hexagonal-diamond Ge (10-11) (P6<sub>3</sub>/mmc, no. 194), 14.0 Å film, hydrogen-capped; DFT-PBE; excess energy per unit surface area vs. the bulk and free H<sub>2</sub> molecules 0.398 J/m2
4H-SiC (10-10), 8.0 Å film, hydrogen-capped; PET-OMat-S (machine-learned potential); excess energy per unit surface area vs. the bulk and free H<sub>2</sub> molecules -0.171 J/m2
alpha-Sn (110) (Fd-3m, no. 227), 11.5 Å film, hydrogen-capped; PET-OMAD-S (machine-learned potential); excess energy per unit surface area vs. the bulk and free H<sub>2</sub> molecules 0.498 J/m2
SiGe (Pnma), (001) surface, 6.8 Å film, hydrogen-capped; rev-vdW-DF2 (remark: doubtful: it includes the strain energy of another functional's geometry); excess energy per unit surface area vs. the bulk and free H<sub>2</sub> molecules 0.342 J/m2
Si (Ia-3), (110) surface, 4.7 Å film, hydrogen-capped; PET-OMat-S (machine-learned potential); excess energy per unit surface area vs. the bulk and free H<sub>2</sub> molecules -0.011 J/m2
SnSiGe<sub>2</sub> (11-20) (R3m, no. 160), 8.2 Å film, hydrogen-capped; DFT-PBEsol; excess energy per unit surface area vs. the bulk and free H<sub>2</sub> molecules 0.256 J/m2
SnSi2Ge3 (P3m1), (11-20) surface, 6.1 Å film, hydrogen-capped; DFT-PBE (remark: doubtful: it includes the strain energy of another functional's geometry); excess energy per unit surface area vs. the bulk and free H<sub>2</sub> molecules 0.217 J/m2
zinc-blende SnGe (110), 8.6 Å film, hydrogen-capped; PBE+D3(BJ); excess energy per unit surface area vs. the bulk and free H<sub>2</sub> molecules 0.566 J/m2
Ge<sub>2</sub>Si (001) (C2/c, no. 15), 6.5 Å film, hydrogen-capped; PET-MAD-S 1.6 (machine-learned potential); excess energy per unit surface area vs. the bulk and free H<sub>2</sub> molecules 0.303 J/m2